Relaxed structures from a DFT study of an N vacancy near the interface of Si3N4 on Si(001)

They can include metastable forms and reference structures, such as a clean host or a free molecule. Learned potentials proposed many of the starting structures, and made any amorphous part.

A reaction's end (H19N71Si163, charge +2), relaxed in HSE06:
253
Lattice="11.5491 0 0 0 11.5491 0 0.5542 0.4135 28.1478" pbc="T T T"
H 7.244 2.539 -0.001
Si 6.566 8.94 0.026
N 6.902 3.502 0.095
N 11.408 4.989 0.106
N 6.58 10.626 0.13
H 0.046 5.982 0.173
N 4.198 0.246 0.578
Si 9.735 0.427 0.776
Si 2.606 3.591 0.854
Si 9.726 8.459 0.936
Si 9.927 4.542 0.97
Si 2.573 0.027 1.214
H 4.487 3.696 1.289
Si 2.889 7.787 1.364
Si 5.679 11.404 1.404
Si 5.983 3.755 1.517
Si 5.273 7.839 1.585
Si 10.025 2.348 2.221
Si 2.261 5.705 2.327
Si 9.834 6.391 2.385
Si 9.672 10.179 2.493
Si 2.387 1.967 2.554
Si 6.009 5.863 2.61
Si 2.219 9.698 2.598
Si 6.177 1.801 2.714
Si 5.767 9.684 2.957
Si 0.326 2.19 3.721
Si 0.28 6.051 3.666
Si 8.191 2.102 3.824
Si 7.99 6.084 3.839
Si 0.146 9.895 3.763
Si 4.047 5.795 3.917
Si 4.21 1.962 4.016
Si 7.877 9.867 3.977
Si 3.885 9.774 4.239
Si 0.247 4.123 5.101
Si 8.002 4.076 5.144
Si 0.23 7.93 5.135
Si 0.247 0.261 5.164
Si 8.002 0.247 5.307
Si 4.111 3.936 5.311
Si 4.02 7.723 5.336
Si 7.933 7.915 5.293
Si 4.052 0.167 5.489
Si 9.904 4.066 6.527
Si 9.923 0.184 6.631
Si 2.121 4.037 6.562
Si 6.084 4.04 6.571
Si 2.074 7.866 6.613
Si 5.992 7.866 6.62
Si 9.89 7.88 6.575
Si 2.066 0.22 6.687
Si 6.065 0.21 6.687
Si 9.873 2.161 7.934
Si 9.869 5.959 7.947
Si 2.082 2.164 7.991
Si 6.024 2.158 7.992
Si 2.105 5.943 7.957
Si 6.013 5.942 7.966
Si 2.118 9.788 7.977
Si 6.019 9.784 7.985
Si 9.895 9.783 7.98
Si 4.051 2.165 9.296
Si 7.96 2.162 9.32
Si 0.212 5.947 9.344
Si 4.052 5.97 9.285
Si 7.937 5.962 9.314
Si 4.065 9.782 9.308
Si 7.943 9.756 9.335
Si 0.188 2.163 9.363
Si 0.232 9.75 9.379
Si 0.211 0.189 10.636
Si 4.048 0.194 10.592
Si 7.927 0.194 10.604
Si 4.029 4.079 10.676
Si 7.911 4.073 10.714
Si 11.755 4.073 10.747
Si 7.91 7.836 10.734
Si 4.049 7.856 10.697
Si 0.227 7.827 10.761
Si 5.979 0.228 11.918
Si 2.141 0.211 11.963
Si 5.942 4.096 12.038
Si 9.832 11.679 11.968
Si 2.146 4.091 12.097
Si 9.828 4.085 12.09
Si 2.162 7.83 12.131
Si 5.951 7.832 12.093
Si 9.831 7.79 12.108
Si 2.167 2.112 13.345
Si 5.895 2.132 13.301
Si 9.822 2.069 13.26
Si 9.816 9.768 13.35
Si 2.095 9.86 13.327
Si 6 9.87 13.267
Si 2.166 5.935 13.604
Si 5.902 5.919 13.554
Si 9.821 5.926 13.591
Si 7.861 2.027 14.524
Si 11.748 2.032 14.589
Si 4.068 10.019 14.571
Si 7.875 9.739 14.677
Si 11.729 9.778 14.711
Si 4.039 2.199 14.79
Si 7.825 5.847 14.919
Si 11.782 5.927 14.984
Si 4.045 5.919 15.117
Si 7.86 11.723 15.911
Si 4.129 8.213 15.966
Si 11.641 11.732 16.003
Si 4.022 0.28 16.113
Si 7.864 3.741 16.076
Si 11.715 3.796 16.092
Si 7.783 7.868 16.14
Si 11.844 7.981 16.239
Si 3.996 3.805 16.572
H 9.616 9.807 17.107
Si 9.69 0.68 17.277
Si 9.793 3.154 17.28
Si 9.748 8.319 17.304
Si 2.364 8.682 17.391
Si 6.032 11.701 17.392
Si 1.992 11.789 17.399
Si 5.907 8.524 17.466
Si 6.164 3.206 17.649
Si 1.798 3.305 17.735
N 6.087 10.13 18.158
N 2.094 10.246 18.238
N 6.269 1.544 18.456
N 1.615 1.637 18.466
N 2.772 7.428 18.529
N 5.643 7.373 18.734
H 6.386 6.689 18.838
N 9.792 3.992 18.862
N 6.635 4.325 18.938
N 1.325 4.516 18.934
H 11.588 7.185 18.855
H 6.783 10.093 18.911
N 4.006 5.087 19.425
Si 4.17 6.82 19.406
N 11.123 9.878 19.43
Si 9.924 11.142 19.395
Si 1.353 7.324 19.515
Si 9.809 8.708 19.615
Si 8.213 4.059 19.664
Si 11.316 4.247 19.754
Si 1.235 10.143 19.781
Si 0.77 1.362 20.041
N 8.743 10.071 20.111
N 10.662 0.865 20.205
Si 6.398 1.688 20.227
Si 5.356 4.291 20.187
Si 2.461 4.885 20.259
H 10.04 1.641 20.398
N 1.634 8.722 20.522
N 7.805 2.621 20.607
N 0.483 2.92 20.644
N 5.084 2.698 20.7
N 1.732 6.325 20.796
N 1.584 11.53 20.789
H 3.987 10.23 20.879
N 9.268 7.757 20.975
N 8.371 5.048 21.072
H 6.089 8.647 21.073
N 4.146 7.152 21.18
N 10.924 5.058 21.264
N 5.975 0.571 21.523
Si 2.568 7.71 21.511
H 6.503 5.779 21.601
Si 8.326 9.213 21.587
N 5.767 5.088 21.661
Si 9.566 6.148 21.683
N 6.604 9.236 21.724
N 3.072 4.359 21.807
N 3.975 10.391 21.885
Si 11.215 3.474 22.03
Si 8.269 3.595 21.986
Si 4.865 1.799 22.168
Si 4.272 5.683 22.215
Si 2.637 11.464 22.221
Si 5.68 10.576 22.297
N 3.153 1.563 22.358
N 9.747 2.773 22.371
H 11.528 8.73 22.441
Si 2.468 3.085 22.822
H 10.987 11.547 22.795
N 11.251 7.942 23.012
N 2.381 8.062 23.094
N 0.781 3.007 23.197
N 8.934 9.532 23.221
N 9.203 6.42 23.416
N 7.954 3.799 23.695
N 8.182 0.925 23.849
N 5.409 2.045 23.836
Si 9.773 8.073 23.813
N 2.063 10.824 23.785
N 10.853 11.508 23.803
Si 9.059 2.397 23.884
N 4.184 5.914 23.924
Si 1.057 7.409 23.884
N 1.29 5.759 23.975
N 6.014 10.815 24.015
Si 9.192 11.066 24.166
H 4.389 7.908 24.279
Si 2.626 9.23 24.295
Si 6.554 0.875 24.446
N 3.023 3.507 24.37
H 0.527 5.246 24.402
Si 8.312 5.319 24.479
Si 2.744 5.194 24.673
N 4.255 8.82 24.706
Si 0.766 11.521 24.749
Si 11.924 2.718 24.816
N 6.949 6.244 24.957
N 10.217 2.473 25.066
Si 4.403 2.784 25.086
Si 5.393 5.607 25.107
N 1.357 8.406 25.282
Si 5.524 9.756 25.295
N 1.244 1.466 25.511
N 10.07 8.381 25.536
N 11.852 4.085 25.843
N 8.782 10.812 25.847
N 5.081 4.128 25.906
N 9.049 4.873 26.007
N 11.885 10.693 26.132
N 6.572 0.998 26.194
Si 10.233 3.702 26.22
Si 11.636 9.018 26.228
N 3.893 1.667 26.295
N 6.958 8.806 26.305
Si 8.795 9.197 26.339
N 2.642 5.44 26.374
Si 6.69 7.039 26.502
N 5.098 6.504 26.65
N 4.769 10.547 26.572
Si 2.272 1.694 26.894
Si 5.038 0.617 26.995
H 4.009 10.034 26.996
Si 8.003 11.921 27.017
Si 1.335 4.571 27.073
Si 4.181 5.1 27.121
H 10.182 3.268 27.625
Si 8.567 5.084 27.677
N 7.739 6.562 27.736
N 2.026 3.18 27.823
Si 12.013 11.043 27.805
N 9.047 1.294 27.906
N 11.608 9.224 28.004
N 2.036 11.877 27.995
H 8.348 7.301 28.077
H 3.067 8.362 28.08
N 8.846 8.974 28.053

A reaction's end (H19N71Si163, charge +2), relaxed in HSE06:
253
Lattice="11.5491 0 0 0 11.5491 0 0.5542 0.4135 28.1478" pbc="T T T"
Si 6.581 8.964 0.026
N 6.651 3.624 0.075
N 6.589 10.652 0.118
N 11.404 4.81 0.174
H 0.71 2.175 0.357
H 0.194 5.74 0.385
N 4.215 0.282 0.543
Si 9.755 0.399 0.758
Si 9.737 8.442 0.925
Si 9.872 4.466 0.989
Si 2.584 0.119 1.163
Si 3.356 4.064 1.309
Si 2.956 7.947 1.403
Si 5.693 11.463 1.386
Si 5.73 3.888 1.531
Si 5.319 7.909 1.621
Si 9.985 2.325 2.248
Si 2.412 2.144 2.43
Si 9.867 6.371 2.362
Si 2.436 5.948 2.5
Si 9.703 10.171 2.488
Si 2.26 9.841 2.624
Si 6.12 1.906 2.679
Si 6.048 5.941 2.656
Si 5.803 9.767 2.966
Si 0.355 2.255 3.678
Si 0.318 6.093 3.672
Si 8.141 2.149 3.811
Si 0.176 9.944 3.768
Si 8.044 6.136 3.853
Si 4.171 2.012 4.004
Si 7.909 9.917 3.982
Si 4.168 5.955 4.072
Si 3.931 9.861 4.263
Si 0.277 0.328 5.144
Si 8.019 4.121 5.146
Si 0.272 4.162 5.093
Si 0.263 7.976 5.136
Si 8.007 0.303 5.303
Si 4.132 3.99 5.316
Si 7.97 7.97 5.305
Si 4.079 7.859 5.439
Si 4.069 0.247 5.51
Si 9.926 4.109 6.522
Si 9.944 0.249 6.613
Si 2.141 4.08 6.565
Si 6.105 4.079 6.581
Si 2.091 7.92 6.642
Si 9.925 7.934 6.584
Si 2.078 0.263 6.694
Si 6.086 0.263 6.699
Si 6.057 7.94 6.676
Si 9.894 2.209 7.936
Si 9.887 6.003 7.946
Si 2.098 2.208 7.996
Si 6.05 2.204 8.007
Si 2.119 5.983 7.964
Si 6.035 5.984 7.976
Si 2.126 9.84 7.998
Si 9.917 9.844 7.976
Si 6.054 9.853 8.021
Si 4.069 2.196 9.3
Si 7.986 2.2 9.33
Si 0.226 5.979 9.348
Si 4.069 6.001 9.29
Si 7.959 5.994 9.32
Si 4.081 9.818 9.318
Si 0.206 2.2 9.37
Si 0.242 9.795 9.392
Si 7.978 9.807 9.354
Si 0.222 0.228 10.65
Si 4.061 0.227 10.601
Si 7.948 0.237 10.622
Si 4.042 4.108 10.679
Si 7.928 4.107 10.723
Si 4.061 7.886 10.701
Si 7.926 7.871 10.737
Si 0.217 4.106 10.753
Si 0.234 7.861 10.763
Si 5.993 0.251 11.925
Si 2.155 0.233 11.971
Si 5.955 4.116 12.042
Si 9.849 11.706 11.986
Si 2.158 4.111 12.1
Si 9.842 4.107 12.099
Si 2.171 7.85 12.132
Si 9.842 7.81 12.114
Si 5.964 7.853 12.094
Si 9.829 2.094 13.274
Si 5.901 2.152 13.307
Si 2.102 9.877 13.331
Si 6.007 9.888 13.269
Si 2.172 2.133 13.351
Si 9.823 9.786 13.356
Si 5.909 5.936 13.555
Si 9.828 5.945 13.598
Si 2.172 5.952 13.607
Si 7.865 2.036 14.531
Si 11.756 2.04 14.597
Si 4.076 10.024 14.575
Si 7.88 9.744 14.68
Si 11.736 9.783 14.715
Si 4.045 2.208 14.795
Si 7.829 5.854 14.923
Si 11.788 5.931 14.987
Si 4.052 5.925 15.118
Si 7.862 11.727 15.911
Si 4.132 8.214 15.968
Si 11.64 11.735 16.006
Si 4.022 0.283 16.114
Si 7.861 3.748 16.082
Si 11.713 3.801 16.099
Si 7.782 7.872 16.143
Si 11.847 7.982 16.24
Si 3.995 3.807 16.578
H 9.617 9.803 17.119
Si 9.689 0.675 17.283
Si 9.788 3.152 17.283
Si 9.749 8.313 17.304
Si 2.366 8.671 17.394
Si 6.031 11.697 17.389
Si 1.993 11.78 17.402
Si 5.905 8.52 17.473
Si 6.161 3.205 17.653
Si 1.795 3.296 17.737
N 6.087 10.128 18.159
N 2.091 10.234 18.238
N 6.268 1.54 18.45
N 1.611 1.627 18.466
N 2.772 7.415 18.531
N 5.638 7.367 18.739
N 9.783 3.984 18.865
N 6.628 4.317 18.946
N 1.319 4.504 18.936
H 6.39 6.697 18.861
H 11.586 7.171 18.851
H 6.779 10.091 18.915
N 4.001 5.071 19.427
Si 4.168 6.803 19.412
N 11.118 9.856 19.429
Si 9.917 11.119 19.397
Si 1.349 7.308 19.514
Si 9.807 8.683 19.618
Si 8.204 4.045 19.671
Si 11.308 4.234 19.754
Si 1.229 10.124 19.778
Si 0.761 1.346 20.038
N 8.74 10.044 20.114
N 10.653 0.842 20.209
Si 6.389 1.672 20.221
Si 5.347 4.275 20.194
Si 2.455 4.868 20.261
H 10.031 1.619 20.4
N 1.63 8.705 20.526
N 7.795 2.602 20.608
N 0.468 2.903 20.638
N 5.071 2.677 20.691
N 1.724 6.307 20.794
N 1.575 11.512 20.779
H 3.987 10.212 20.856
N 9.261 7.726 20.975
N 8.358 5.027 21.082
H 6.072 8.617 21.065
N 4.141 7.125 21.188
N 10.915 5.043 21.262
N 5.961 0.545 21.506
Si 2.564 7.686 21.511
H 6.486 5.752 21.624
Si 8.313 9.174 21.582
N 5.751 5.06 21.678
Si 9.557 6.12 21.692
N 6.591 9.208 21.71
N 3.058 4.334 21.809
N 3.968 10.358 21.865
Si 11.203 3.46 22.026
Si 8.254 3.574 21.992
Si 4.851 1.773 22.153
Si 4.254 5.654 22.235
Si 2.629 11.428 22.205
Si 5.67 10.55 22.282
N 3.141 1.529 22.352
N 9.737 2.759 22.372
H 11.528 8.672 22.445
H 10.938 11.501 22.733
Si 2.452 3.053 22.818
N 11.247 7.888 23.021
N 2.379 8.002 23.099
N 0.766 2.996 23.189
N 8.911 9.479 23.217
N 9.194 6.377 23.429
N 7.939 3.764 23.703
N 2.039 10.752 23.744
N 10.817 11.451 23.742
N 8.171 0.892 23.812
N 5.413 2.029 23.811
Si 9.763 8.028 23.816
Si 9.048 2.364 23.878
Si 1.057 7.357 23.895
N 1.292 5.715 24.038
N 4.168 5.87 23.951
N 6.002 10.793 24.002
Si 9.165 11.025 24.134
H 4.39 7.873 24.298
Si 2.622 9.183 24.285
Si 6.55 0.855 24.42
N 3.02 3.459 24.363
H 0.535 5.212 24.495
Si 8.296 5.278 24.498
Si 2.741 5.127 24.718
N 4.254 8.794 24.703
Si 0.722 11.44 24.677
Si 11.898 2.676 24.8
N 6.939 6.217 24.966
N 10.195 2.425 25.073
Si 4.408 2.753 25.066
Si 5.387 5.569 25.125
N 1.359 8.364 25.285
Si 5.525 9.733 25.288
N 1.238 1.375 25.378
N 10.059 8.343 25.535
N 11.831 4.05 25.831
N 8.769 10.789 25.817
N 5.08 4.082 25.918
N 9.001 4.806 26.042
N 11.853 10.65 26.095
N 6.585 0.998 26.168
N 3.889 1.603 26.231
Si 10.217 3.658 26.234
Si 11.629 8.973 26.218
N 6.953 8.793 26.302
Si 8.791 9.18 26.326
N 2.652 5.257 26.451
Si 6.677 7.028 26.507
N 4.791 10.525 26.575
N 5.087 6.472 26.652
Si 2.257 1.511 26.751
Si 5.058 0.602 26.971
H 4.012 10.036 26.99
Si 8.022 11.916 26.992
Si 1.323 4.417 27.122
Si 4.213 5.051 27.166
H 10.214 3.24 27.646
N 1.815 2.878 27.706
Si 8.479 5.056 27.703
N 7.748 6.587 27.735
Si 12.025 10.983 27.775
N 9.092 1.266 27.87
N 2.075 11.757 27.931
H 7.349 3.053 28.023
H 8.387 7.318 28.03
N 8.858 8.995 28.044
N 11.618 9.189 27.99
H 3.088 8.401 28.125
